Calculated properties

crystal, system, functional, remark, result
"Se atom replacing the N of an N dangling bond backed by two Si, near the Si3N4 interface on polar Al0.25Ga0.75N faces", "3.3 Å into a-Si3N4 from interface 1, where Si3N4 meets the metal-polar (0001) face of Al0.25Ga0.75N", DFT-HSE06, one site in one model; one charge is only metastable; includes a wider rearrangement of the stack; this method missed its lab check, (0/-1) charge transition level above the VBM of Al0.25Ga0.75N 3.89 eV; (0/-2) charge transition level above the VBM of Al0.25Ga0.75N 3.80 eV
N on O's site near the interface of SiO2 on the polar faces of Al0.25Ga0.75N, "2.2 Å into the amorphous SiO2 from interface 1, the metal face, (0001), of Al0.25Ga0.75N against SiO2, at a site bonded to 2 Si", DFT-HSE06, one site in one model; includes a wider rearrangement of the stack; this method missed its lab check, "(+2/+1) charge transition level above the VBM of Al0.25Ga0.75N 0.85 eV; energy from the +2/+1 defect transition level up to the Al0.25Ga0.75N CBM 2.87 eV; E_t − E_v (+2/+1), a-SiO2 1.85 eV; thermodynamic transition level (+2/+1), energy below the conduction band minimum of amorphous SiO2 5.62 eV; (0/-1) charge transition level above the VBM of Al0.25Ga0.75N 1.29 eV; energy from the 0/-1 defect transition level up to the Al0.25Ga0.75N CBM 2.43 eV"
N_O near the Al2O3/Al0.25Ga0.75N(0001) interface, "Ga-face (0001) Al0.25Ga0.75N/amorphous Al2O3 interface 1, 0.7 Å on the a-Al2O3 side, bonded to 2 Al + 1 Ga", DFT-HSE06, one site in one model; the glass itself may hold the carrier; a lower electronic state wasn't relaxed; this method missed its lab check, "(+3/+2) charge transition level above the VBM of Al0.25Ga0.75N 0.30 eV; energy from the +3/+2 defect transition level up to the Al0.25Ga0.75N CBM 3.42 eV; E_t − E_v (+3/+2), a-Al2O3 0.58 eV; thermodynamic transition level (+3/+2), energy below the conduction band minimum of amorphous Al2O3 4.86 eV"